First-principles data

With vdW-DF, we obtain for MgIn2O4 (magnesium indate) [#74] a formation enthalpy of -2.00 eV per atom.